Computed values

[PBE0-D3(BJ)] gaseous Ge(iPr-fmd)2, iPr-fmd: N,N'-diisopropylformamidinato: shortest centre–ligand Ge–N bond length = 1.948 Å, longest Ge–N distance from central atom to ligand = 2.551 Å, partial charge on the central Ge from IAO population analysis = 0.57 e, net atomic charge of the central germanium atom by Bader partitioning = 1.18 e
[PBE0-D3(BJ)] gaseous [Ge(NEtMe)2]2: shortest centre–ligand Ge–N bond length = 1.861 Å, longest Ge–N distance from central atom to ligand = 2.103 Å, partial charge on the central Ge from IAO population analysis = 0.49 e, net atomic charge of the central germanium atom by Bader partitioning = 1.11 e, interatomic distance between the two central atoms = 3.130 Å